{"compound": "underdense amorphous InGaZnO₄ of density 5.24 g/cm³", "system": "H atom (of a hydroxyl; nearest O at 1.002 and 1.64 Å; its O has Ga at 2.02 Å (which has 5 O), In at 2.18 Å (5 O)) at interstitial H (charge -1; as a hydroxyl; nearest metals Ga at 2.5 Å, In at 2.6 Å, In at 2.9 Å, Ga at 2.9 Å and In at 3.0 Å)", "method": "HSE06 on r2SCAN geometries", "remark": "such values missed their lab check, which had only other elements; a learned potential made the glass; metals trap two of the electrons, and in HSE06 such forms are almost never as stable as charge +1; includes a lasting rearrangement of the glass", "quadrupole coupling C_Q of ²H [MHz]": 0.190, "field-gradient asymmetry η": 0.06}
{"compound": "bare (110) face of molybdenum", "system": "MoO2Cl2 adsorbed on a full inhibitor layer of ethanethiol (bound by EtSH → C2H5S* + ½ H2; 5.9 per nm²), simulation cell cross-section 1.54 nm²", "method": "rev-vdW-DF2//r2SCAN+rVV10", "remark": "not checked against measurements; it binds more strongly between the inhibitors; the adsorbed precursor is ionized, so this holds only at about one per cell", "molecular adsorption energy (negative if bound) [eV]": -1.06}
{"compound": "aqueous [AuCl(H2O)3]²⁺", "system": "square planar, singlet", "method": "ωB97M-V/SMD//B3LYP-D4 with no outer waters", "HOMO energy [eV]": -11.778, "LUMO energy (may be a diffuse state) [eV]": -3.119, "continuum solvation energy [kJ/mol]": -1056.5, "dipole moment (about the center of mass) [D]": 12.34}
{"compound": "C54 titanium disilicide", "system": "substitutional vanadium on the titanium site", "method": "RPBE", "remark": "not checked against measurements", "relaxation volume [Å³]": -4.7, "slope of the formation energy with tensile biaxial strain in the (001) plane [meV/%]": 61, "slope of the formation energy with tensile strain under uniaxial stress along [100] [meV/%]": 28}
{"compound": "isolated Zr⁰–Pt⁰ atom pair", "system": "state: lowest found, energy reference: free atoms", "method": "scalar-relativistic ωB97M-V", "remark": "not checked against measurements; lacks spin-orbit coupling, which matters here", "interaction energy (1.1 Å apart) [eV]": 145.3, "interaction energy (1.2 Å apart) [eV]": 88.85, "interaction energy (1.3 Å apart) [eV]": 53.93, "interaction energy (1.4 Å apart) [eV]": 31.95, "interaction energy (1.5 Å apart) [eV]": 17.90, "interaction energy (1.6 Å apart) [eV]": 8.994}
{"compound": "atomic H adsorbed on GaN(10-10), with one F on each top Ga and one H on each top N", "system": "coverage of 1.01 × 10¹⁴ cm⁻²", "method": "rev-vdW-DF2//r2SCAN+rVV10", "remark": "not checked against measurements; a self-trapped state could be lower; the gap nearly closes, so it's sensitive to the cell and method", "adsorption energy (negative if bound) [eV]": -0.91, "adsorption energy (against half a free H2 molecule) [eV]": 1.52}
{"compound": "the gas-phase dissociation AlCl(OtBu) → Al(OtBu) + Cl", "method": "ωB97M-V//ωB97X-D3(BJ)", "remark": "not checked against measurements", "bond dissociation energy at 0 K [eV]": 2.84}
{"compound": "first saddle point along the reaction coordinate for Ge–O cleavage by OH⁻ in water (GeO₂ modeled as a Ge(OH)₃-OGe(OH)₃ cluster)", "system": "3 further explicit waters, etchant at 1 mol/L, associative path; at this point: Ge-O forms and H transfer", "method": "B3LYP-D4/C-PCM", "Ge-O distance (bond to the leaving group) [Å]": 1.807, "magnitude of the imaginary frequency [cm-1]": 670, "Ge-O distance (forming bond) [Å]": 2.078, "angle between the forming bond and the bond to the leaving group [degrees]": 88}
{"compound": "SiH2(NHtBu)2 adsorbed on fluorinated monoclinic HfO2(-111), with 18.3 F per nm²", "system": "coverage 0.76 per nm², intact", "method": "r2SCAN+rVV10", "remark": "the surface is metastable, as it has a lower form; a bond of the surface opens", "deformation energy of the surface [eV]": 0.40, "deformation energy of the adsorbate [eV]": 0.36, "interaction energy of the deformed adsorbate and surface [eV]": -1.88, "nonlocal dispersion term of the adsorption energy [eV]": -0.66}
{"compound": "Ca and Hf co-doped wurtzite AlN (16.7% and 16.7% of cation sites, respectively)", "system": "(0001) film, -1% epitaxial strain, one Al₃₂Ca₈Hf₈N₄₈ SQS supercell", "method": "r2SCAN+rVV10", "effective coordination number of Al": 3.9, "mean bond length of Al [Å]": 1.904, "effective coordination number of Ca": 4.0, "mean bond length of Ca [Å]": 2.269, "effective coordination number of Hf": 4.0, "mean bond length of Hf [Å]": 2.040}
{"compound": "pristine anatase TiO₂(101)", "system": "ordered monolayer of the phosphonic acid C11H25O3P (R-PO(OH)2 → RPO3H* + H*, R = undecyl, H* on a surface anion), coverage 5.17 molecules nm⁻², 2 per surface cell", "method": "rev-vdW-DF2", "remark": "this kind of calculation missed its lab check; protons moved, so the layer isn't quite the equation's product", "monolayer thickness (from the uncoated surface's top atom to the molecules', not counting H) [Å]": 15.6}
{"compound": "one added water molecule (whole or as two hydroxyls) in amorphous In-Ga-Zn oxide (In:Ga:Zn = 3:2:1)", "system": "charge 0, as two hydroxyls, with O bonded to Ga at 1.85 Å, In at 2.07 Å, and O bonded to Ga at 1.98 Å, In at 2.22 Å, In at 2.53 Å", "method": "r²SCAN", "remark": "a learned potential made the glass", "highest harmonic wavenumber of the defect's atoms, with the host held [cm-1]": 3740, "mean Bader charge of that O [e]": -1.29}
{"compound": "amorphous InGaZnO_x (In/Ga/Zn molar ratio 3/1/2)", "system": "O atom (bonded to 4 In at 2.10 to 2.30 Å), non-defective cell, melt-quench realization 2", "method": "HSE06 on r2SCAN geometries", "remark": "such values missed their lab check; a learned potential made the glass", "quadrupole coupling C_Q of ¹⁷O [MHz]": 1.51}
{"compound": "SiOCH model surface of methylated a-SiO₂ (2.8 Si-CH₃/nm², 1.4 OH/nm²)", "system": "reaction O-H* + MoCp2H2 → O-MoH2(C5H5)* + CpH (MoCp2H2 = bis(cyclopentadienyl)dihydridomolybdenum), cell footprint 1.45 nm², gas pressure set to 10 Pa", "method": "transition-state theory on r2SCAN+rVV10", "remark": "not checked against measurements; one patch of a glass that a learned potential made; the slab may have a lower form", "Arrhenius activation energy of desorption of the gaseous product (250 °C) [eV]": 1.34, "log10 of the prefactor of desorption of the gaseous product in s⁻¹ (250 °C)": 19.1, "log10 of the rate constant of desorption of the gaseous product in s⁻¹ (250 °C)": 6.2}
{"compound": "InF3(01-12)", "system": "reaction InH* + F* + H2(g) → InH2* + HF(g) at a top In atom (originally bonded to 6 F), 1.17 nm² cell", "method": "HSE06-D3(BJ)//r2SCAN+rVV10", "remark": "not checked against measurements; a state may be metastable", "reaction energy of the ligand's uptake [eV]": 0.67}
{"compound": "monoclinic zirconia", "system": "Hᵢ-N_{O} pair, charge -1, spin 1/2, on the O site with 3 Zr at a mean 2.09 Å, about C1 symmetry, nucleus: Zr with 6 O at 2.13 to 2.28 Å, 1 N at 2.17 Å and 1 H at 2.41 Å, with the most spin", "method": "HSE", "remark": "this charge is never the stable one", "net spin on the atom (in its Voronoi cell) [electrons]": 0.300, "net s spin on the atom (in its PAW sphere) [electrons]": 0.024, "net d spin on the atom (in its PAW sphere) [electrons]": 0.222, "net f spin on the atom (in its PAW sphere) [electrons]": 0.001}
{"compound": "BeRh", "space_group": "Pm3̄m", "system": "(001) single crystal, transport along [100], fully diffuse surface scattering (p = 0)", "method": "r2SCAN + a Boltzmann size-effect model", "remark": "not checked against measurements; its bulk resistivity comes from a calculation that missed its lab check", "square-wire resistivity at 295 K (5 nm wide) [μΩ cm]": 15.8, "square-wire resistivity at 295 K (10 nm wide) [μΩ cm]": 10.9, "square-wire resistivity at 295 K (20 nm wide) [μΩ cm]": 8.36}
{"compound": "polar Pca2₁ Hf₀.₅Zr₀.₅O₂ containing Yb on 12.5% of cation sites together with compensating O-site vacancies on 3.12% of O sites", "system": "fully relaxed Hf₁₄Zr₁₄Yb₄O₆₂ supercell, one special quasi-random structure", "method": "r2SCAN+rVV10", "effective coordination number of O": 3.4, "mean bond length of O [Å]": 2.142}
{"compound": "the second transition state in the aqueous cleavage of the Si-O bond of Si(OH)3-OH by H2SO4", "system": "3 further explicit waters, etchant at 1 mol/L, its parts already together, associative path; at this point: Si-O breaks", "method": "B3LYP-D4/C-PCM", "Si-O distance (bond to the leaving group) [Å]": 2.422, "magnitude of the imaginary frequency [cm-1]": 111}
{"compound": "isolated neutral W–W diatomic system", "system": "state: lowest found, energy reference: free atoms", "method": "scalar-relativistic Hartree-Fock", "remark": "not checked against measurements", "interaction energy (0.45 Å apart) [eV]": 7245.8, "interaction energy (0.5 Å apart) [eV]": 5087.2, "interaction energy (0.6 Å apart) [eV]": 2571.9, "interaction energy (0.7 Å apart) [eV]": 1383.8, "interaction energy (0.8 Å apart) [eV]": 781.3, "interaction energy (0.9 Å apart) [eV]": 453.4}
{"compound": "alpha-Si3N4", "space_group": "P31c", "system": "Ta on Si's site, on the 6c site with 4 N neighbours at a mean 1.74 Å, with the pure elements as reservoirs", "method": "r2SCAN with HSE06 band edges", "remark": "not checked against measurements", "formation energy with Fermi level in mid gap [eV]": 2.27, "most stable charge with Fermi level in mid gap [e]": 1}
{"compound": "aqueous [Ti(C6H5O2)(OH)(H2O)4]²⁺", "system": "octahedral, singlet, ligand bound by 1 phenolic O, protonated at phenolic O; ligand, in any protonation state: catecholate", "method": "B3LYP-D4/C-PCM with no outer waters", "O-H bond length of the most positive H [Å]": 0.973, "zero-point energy [kJ/mol]": 563.9, "coordination number of Ti": 6}
{"compound": "interstitial H in a non-crystalline In-Ga-Zn mixed oxide (In:Ga:Zn = 1:1:2 by moles of metal)", "system": "charge state -1, H bonded to two In atoms (1.89 and 1.98 Å), closest O 2.49 Å away from H", "method": "r²SCAN", "remark": "a learned potential made the glass; this method's wavenumbers just missed their lab check", "highest harmonic wavenumber of H [cm-1]": 1300, "Bader charge of H [e]": -0.44}
{"compound": "PdY", "space_group": "Cmcm", "system": "(101) single crystal, in-plane transport perpendicular to [101̄], fully diffuse surface scattering (p = 0)", "method": "r2SCAN + a Boltzmann size-effect model", "remark": "not checked against measurements; its bulk resistivity comes from a calculation that missed its lab check", "square-wire resistivity at 295 K (5 nm wide) [μΩ cm]": 88.8, "square-wire resistivity at 295 K (10 nm wide) [μΩ cm]": 56.7, "square-wire resistivity at 295 K (20 nm wide) [μΩ cm]": 40.9}
{"compound": "F-43m 3C-SiC with As impurities filling 3.12% of the Si sites (N_As = 1.5×10²¹ cm⁻³)", "system": "periodic charge-neutral doping, pristine r2SCAN lattice constants, SOC not included", "method": "r²SCAN", "remark": "not checked against measurements", "Fermi level above the conduction band edge (undoped host with as many electrons in rigid bands) [eV]": 0.643, "density of states at the Fermi level (undoped host with as many electrons in rigid bands) [per eV per cm³]": 4e+21}
{"compound": "pristine (100) surface of TiN", "system": "reaction Ru(PhEt)(Et-chd) → Ru(PhEt)* + Et-chd* (Ru(PhEt)(Et-chd) = (1-ethyl-1,4-cyclohexadiene)(ethylbenzene)ruthenium) at a full inhibitor layer of butanal (bound by butanal → C4H7O* + ½ H2; 5.6 per nm²), cell footprint 1.78 nm², gas pressure set to 10 Pa", "method": "transition-state theory on rev-vdW-DF2//r2SCAN+rVV10", "remark": "not checked against measurements; from a constrained structure, not a true saddle; its electronic state is in doubt; with estimated vibrations", "log10 of the rate constant of the reaction from the adsorbed state in s⁻¹ (250 °C)": -43.0}
{"compound": "substitutional Cl at the O site in a-InGaZnO with In:Ga:Zn = 5:1:6", "system": "original O-site coordination: 1 Ga + 3 Zn at 1.87, 2.02, 2.10 and 2.14 Å, respectively", "method": "DD-PBE0", "remark": "a learned potential made the glass; not checked against measurements; one site in one model; may include the glass's own relaxation", "transition level below conduction band (+1/-1) [eV]": -0.54}
{"compound": "CoSi2", "space_group": "Fm-3m", "system": "randomly placed interstitial C atoms, 12.1 per 100 lattice sites, begun on the site that a DFT search chose", "method": "GGA-PBEsol", "remark": "the interstitials may not be on their most stable site; the lattice partly rebuilt itself on relaxing; some light atoms bonded to each other; not fully relaxed", "density of states at the Fermi level [states/(eV atom)]": 0.28}
{"compound": "first transition state in the aqueous cleavage of the Si-O bond of Si(CH3)3-OSi(OH)3 (a cluster model of a silylated oxide or low-k film) by HF2⁻", "system": "3 further explicit waters, etchant at 1 mol/L, associative path; at this point: Si-F forms and 2 H transfers", "method": "ωB97M-V/SMD//B3LYP-D4", "Si-O Wiberg bond order (bond to the leaving group)": 0.51, "intrinsic atomic orbital charge on the central Si [e]": 1.54, "intrinsic atomic orbital charge on the leaving O [e]": -1.03, "Si-F Wiberg bond order (forming bond)": 0.23}
{"compound": "am-Ga₂O₃", "system": "O atom (bonded to 3 Ga; 3.81 Å from the defect) at interstitial H (charge -1; as a hydroxyl; nearest metals Ga at 2.4 Å, Ga at 2.4 Å, Ga at 2.5 Å, Ga at 2.8 Å and Ga at 3.2 Å)", "method": "LAK on r2SCAN geometries", "remark": "such values missed their lab check; a learned potential made the glass; metals trap two of the electrons, and in HSE06 such forms are almost never as stable as charge +1; includes a lasting rearrangement of the glass", "quadrupole coupling C_Q of ¹⁷O [MHz]": 5.55}
{"compound": "organosilicate glass (SiCOH) with two methyl groups to three Si (modelled as Si27C18O45H54)", "system": "one Cl2 molecule, at one cell's lowest site, centred 2.81 Å from the nearest atom of the undisturbed glass, closest contact Cl to O 2.67 Å", "method": "r2SCAN on r2SCAN+rVV10 geometries", "remark": "not checked against measurements; the glass is a bond-switching model; for the intact gas, which may also react with the glass", "solution energy (from the free gas, negative if bound) [eV]": -0.14}
{"compound": "Sc substituting for Hf paired with an O vacancy at the 180° domain wall on (010) in polar orthorhombic (Pca2₁) Hf₀.₅Zr₀.₅O₂", "system": "Pbca-like wall with tetragonal mode reversed and polar layers in registry, layered cation order along c, q = +1, defect pair at (0, 0, 0) and (0.25, -0.25, 0.25) in the nonpolar parent cell, 3-fold coordinated O site, one pair per 53 Å² of wall, wall motion with O passing through the cation plane", "method": "r2SCAN+rVV10", "remark": "not checked against measurements", "barrier for the same area of wall without the defect [eV]": 0.743}